{"compound": "Ta3Si2N", "space_group": "P4132", "system": "(221) surface", "method": "r2SCAN", "adsorption energy of whole H2O in r2SCAN [eV]": -1.20}
{"compound": "AlB2-type MnB₂(0001) slab", "space_group": "No. 191", "method": "r2SCAN", "adsorption energy of whole H2O in r2SCAN [eV]": -0.62}
{"compound": "Co4Zn", "space_group": "I4/m", "system": "(121) surface", "method": "r2SCAN", "adsorption energy of whole H2O in r2SCAN [eV]": -0.43}
{"compound": "Zr₃GeSi(131) slab", "space_group": "No. 65", "method": "r2SCAN", "adsorption energy of whole H2O in r2SCAN [eV]": -1.32}
{"compound": "stannite Cu₂ZnSnSe₄(001) slab", "method": "r2SCAN", "adsorption energy of whole H2O in r2SCAN [eV]": -0.39}
{"compound": "NiPdTe(001) slab", "space_group": "No. 129", "method": "r2SCAN", "adsorption energy of whole H2O in r2SCAN [eV]": -0.26}
{"compound": "La₃Mg₃Ru₂(100) slab", "space_group": "No. 12", "method": "r2SCAN", "adsorption energy of whole H2O in r2SCAN [eV]": -0.63}
{"compound": "Nb₆OsAl(100) slab", "space_group": "No. 200", "method": "r2SCAN", "adsorption energy of whole H2O in r2SCAN [eV]": -1.00}
{"compound": "stannite Cu₂CdGeTe₄(102) slab", "method": "r2SCAN", "adsorption energy of whole H2O in r2SCAN [eV]": -0.61}
{"compound": "HfNbSn", "space_group": "I4/mmm", "system": "(001) surface", "method": "r2SCAN", "adsorption energy of whole H2O in r2SCAN [eV]": -0.86}
{"compound": "L12 TmIn₃(111) slab", "method": "r2SCAN", "adsorption energy of whole H2O in r2SCAN [eV]": -0.85}
{"compound": "WFeB", "space_group": "Pnma", "system": "(210) surface", "method": "r2SCAN", "adsorption energy of whole H2O in r2SCAN [eV]": -0.97}
{"compound": "CaPtIn(010) slab", "space_group": "No. 62", "method": "r2SCAN", "adsorption energy of whole H2O in r2SCAN [eV]": -0.96}
{"compound": "Ni2AuAl", "space_group": "P4/mmm", "system": "(111) surface", "method": "r2SCAN", "adsorption energy of whole H2O in r2SCAN [eV]": -0.50}
{"compound": "Fe₃Co₄Si(114) slab", "space_group": "No. 139", "method": "r2SCAN", "adsorption energy of whole H2O in r2SCAN [eV]": -0.58}
{"compound": "W₃B₂(201) slab", "space_group": "No. 127", "method": "r2SCAN", "adsorption energy of whole H2O in r2SCAN [eV]": -0.84}
{"compound": "NbRh", "space_group": "P4/mmm", "system": "(101) surface", "method": "r2SCAN", "adsorption energy of whole H2O in r2SCAN [eV]": -1.02}
{"compound": "HfSn₂(0001) slab", "space_group": "No. 180", "method": "r2SCAN", "adsorption energy of whole H2O in r2SCAN [eV]": -1.02}
{"compound": "Fe₅Ni₃(221) slab", "space_group": "No. 65", "method": "r2SCAN", "adsorption energy of whole H2O in r2SCAN [eV]": -0.59}
{"compound": "Hf₈N₅(201) slab", "space_group": "No. 115", "method": "r2SCAN", "adsorption energy of whole H2O in r2SCAN [eV]": -1.44}
{"compound": "HfCu₂(11-20) slab", "space_group": "No. 191", "method": "r2SCAN", "adsorption energy of whole H2O in r2SCAN [eV]": -0.99}
{"compound": "Mn₁₂Ge₅(01-12) slab", "space_group": "No. 155", "method": "r2SCAN", "adsorption energy of whole H2O in r2SCAN [eV]": -0.70}
{"compound": "Hg₃In(111) slab", "space_group": "No. 221", "method": "r2SCAN", "adsorption energy of whole H2O in r2SCAN [eV]": -0.18}
{"compound": "YZr₃N₄(100) slab", "space_group": "No. 221", "method": "r2SCAN", "adsorption energy of whole H2O in r2SCAN [eV]": -0.71}